First-principles data

At the r²SCAN level, Cr2GaC MAX phase (+2% uniaxial strain along [0001]) shows a unit-cell edge length a of 2.838 Å, a length of lattice vector c of 12.65 Å, a volumetric mass density of 6.989 g/cm^3, an average nearest-neighbour interatomic distance of 2.134 Å, a shortest Cr–neighbor distance in the first coordination shell of 1.961 Å and a distance from chromium to the furthest atom in its first coordination sphere of 1.961 Å. Experiment gives unstrained Cr2GaC (MAX phase, P63/mmc) a = 2.88, c = 12.61 Å. Experiment gives unstrained Cr2GaC (P63/mmc) a density of 6.81 g/cm³ (theoretical density from lattice parameters).
At the TASK level, Cl (C2/m) shows a calculated VBM–CBM gap of 3.07 eV.